According to TASK, CF5NS2 (P-1) (+1% biaxial strain in the (100) plane) has a calculated bandgap energy of 4.4 eV.
According to OFR2, GaAl7N2As6 (Pm) has a calculated bandgap energy of 0.0 eV.
At the r2SCAN+D3(BJ) level, carbon diselenide (#167) (at 1 GPa) shows a calculated bandgap energy of 2.0 eV.
At the r2SCAN meta-GGA level, tantalum antimonide (TaSb) (#198) (on the lattice of ScSb) shows a calculated bandgap energy of 0.0 eV.
According to revTPSS, Bi3AgAs2Te2 (#115) has a calculated bandgap energy of 0.0 eV.
At the r2SCAN meta-GGA level, Ag3PtCu2Al10 intermetallic (#38) shows a calculated bandgap energy of 0.0 eV.
At the WC level, Ru5Co3PtNi intermetallic (#99) shows a calculated bandgap energy of 0.0 eV.
At the DFT (PBEsol) level, tetragonal Cu2BaS2 (+1.8% shear strain between [001] and [100]) shows a calculated bandgap energy of 0.4 eV. When unstrained Cu2BaS2 (α, Pnma) is measured, the band gap is 2.3 eV.
According to evGW0@r2SCAN, molybdenum chloride (MoCl6) (#162) (at 2 GPa) has a calculated bandgap energy of 2.4 eV.
At the DFT (PBEsol) level, Fe3PO7 (#160) (on the lattice of Ni3PO7) shows a calculated bandgap energy of 0.0 eV.
At the HSE06 hybrid DFT level, YRhH6 (R-3m) (-3% uniaxial strain along [0001], other dimensions held) shows a calculated bandgap energy of 2.0 eV.
According to WC, Rb2AuNiF6 (Fm-3m) has a calculated bandgap energy of 0.0 eV.
According to TASK, Pb2Sn2SSe3 (#156) has a calculated bandgap energy of 1.7 eV.
At the HSE06 hybrid DFT level, scandium silver chromium oxide (ScAgCr2O8) (#119) (at 4 GPa) shows a calculated bandgap energy of 1.8 eV.
According to HSE06 hybrid DFT, SrPd2Sn2 (P4/nmm) has a calculated bandgap energy of 0.0 eV.
At the HSE06 hybrid DFT level, Sn2Mg2P3Sb (#5) shows a calculated bandgap energy of 1.5 eV.
At the HSE06 hybrid DFT level, Co2Nb2SiGe (#115) (-1.2% uniaxial strain along [001]) shows a calculated bandgap energy of 1.6 eV.
At the HSE06 hybrid DFT level, MgZnAl4Se8 (R3m) shows a calculated bandgap energy of 1.7 eV.
At the r2SCAN+D3(BJ) level, indium bismuthide (#187) (remark: doubtful: it relaxed to a cell whose proportions differ from the given one's by over 8%) shows a calculated bandgap energy of 0.0 eV.
At the r2SCAN+D3(BJ) level, hafnium tantalum tin sulfide (HfTaSnS6) (#156) (on the lattice of HfTaSnSe6) shows a calculated bandgap energy of 0.0 eV.
At the HISS level, Pt9AuSn2 intermetallic (#123) shows a calculated bandgap energy of 0.0 eV.
At the r2SCAN meta-GGA level, Ba2HgBi2 intermetallic (#72) shows a calculated bandgap energy of 0.0 eV.
At the DD-r2SCANH level, Rb3K2CuAsP (R3m) shows a calculated bandgap energy of 2.0 eV.
According to PBEsol+DMFT, calcium vanadium nitride (Ca2V2N3) (#12) (on the lattice of Ca2Fe2N3) has a calculated bandgap energy of 0.0 eV.
According to TPSSh, Zn6Se4TeS (#21) has a calculated bandgap energy of 2.1 eV.
At the DFT (PBEsol) level, Zn2BeSe2Te (#156) (+1.5% biaxial strain in the (10-10) plane) shows a calculated bandgap energy of 0.5 eV.
According to HSE06+D3, TiHfS3Se (#6) (+1% biaxial strain in the (100) plane) has a calculated bandgap energy of 0.9 eV.
According to rev-vdW-DF2, CrAs2Se6 (R3) (+2.4% biaxial strain in the (0001) plane, other dimensions held) has a calculated bandgap energy of 0.0 eV.
According to DFT (PBEsol), rubidium chromium selenide (RbCrSe2) (#15) (remark: doubtful: the gap is so narrow that the bands may be crossed or inverted) has a calculated bandgap energy of 0.0 eV.
According to r2SCAN meta-GGA, Ti2W3Si2C7 (#160) (+2% uniaxial strain along [0001], other dimensions held) has a calculated bandgap energy of 0.0 eV.
At the GW (G0W0 from r2SCAN) level, C6H3Cl3 (C2/c) (-2.4% biaxial strain in the (001) plane) shows a calculated bandgap energy of 6.3 eV.
According to DFT (PBEsol), B1 strontia (+3% biaxial strain in the (110) plane) has a calculated bandgap energy of 3.1 eV. In experiments on unstrained SrO (Fm-3m), the band gap is 5.7 eV.